DFT results

[r²SCAN molecular dynamics] clean m-HfO₂(1̄11), one impact of a neutral 5 eV F atom, incident along the normal, on a line that passes 0.80 Å from O 1.2 Å below the top and 1.59 Å from Hf 1.2 Å below the top, slab at 0 K (remark: one trajectory, not a mean): maximum fluorine penetration past the outermost surface atom (negative if short of it) = 0.39 angstrom, projectile–Hf distance of closest approach = 1.69 angstrom, projectile–O distance of closest approach = 1.58 angstrom